DFT results

| Formula | Symmetry | Case | Functional | Remark | Result |
|---|---|---|---|---|---|
| calcium fluoride (CaF2) | #225 | fluorite-type structure, in shear on (001) along [100], other stresses relaxed | DFT (r2SCAN) | - | Cauchy shear stress at 21% shear strain 7.27 GPa |
| an O vacancy with 2 Al in place of Hf and Zr beside it near the interface of orthorhombic Hf0.5Zr0.5O2(100) on amorphous SiO2 | - | 0.3 Å into the orthorhombic Hf0.5Zr0.5O2 from interface 1 | DFT (r2SCAN) | one site in one model; shallow levels aren't counted | favored charge state at EF = EV of orthorhombic Hf0.5Zr0.5O2 2 e; most stable charge state for EF at the conduction band minimum of orthorhombic Hf0.5Zr0.5O2 -2 e |
| CrB-type yttrium monosilicide | #63 | (101) top surface, current along [10-1], single crystal with fully diffuse surfaces | r²SCAN + a Boltzmann size-effect model | not checked against measurements; its bulk resistivity comes from a calculation that missed its lab check | ρ(295 K) of a square wire, w = h = 5 nm 122 μΩ cm; ρ(295 K) of a square wire, w = h = 10 nm 84.4 μΩ cm; ρ(295 K) of a square wire, w = h = 20 nm 64.8 μΩ cm |
| gas-phase dissociative electron attachment e⁻ + AcOtBu → CH3C(O)OC(CH3)2⁻ + CH3 | - | parent molecule: tert-butyl acetate | B2GP-PLYP-D3(BJ)//ωB97X-D3(BJ) | not checked against measurements | thermochemical threshold Eth(0 K) 3.18 eV |